First-principles data

1. monoclinic HfO2, Cr_Hf defect, charge 0, spin 1, about C1 symmetry, nucleus: O with 1 Cr at 1.80 Å and 2 Hf at 2.14 to 2.18 Å, 1.8 Å from the atom with the most spin: r2SCAN on HSE06 geometries quadrupole coupling eQVzz/h of ¹⁷O -2.88 MHz, net spin on the atom (in its Voronoi cell) -0.034 electrons